DFT results

rev-vdW-DF2//r²SCAN+rVV10 run on Mo(110) with 0.9 Cl per nm² on its terrace, etch step *MoCl + *Cl → MoCl2(g) (the Mo is an adatom, and takes Cl from the terrace), 1.12 nm² cell (remark: not checked against measurements; the initial surface has a lower form) finished: ΔE_rxn with the product adsorbed in its lowest-energy form found = -0.19 eV
RPBE//rev-vdW-DF2 run on decomposition of adsorbed cyclo[CH₂CH₂CH₂CHCHCH] to adsorbed 1,3-cyclohexadiene and adsorbed H on Ru(10-15), chd: 1,3-cyclohexadiene (remark: not checked against measurements) finished: energy of reaction with all species adsorbed separately = -0.31 eV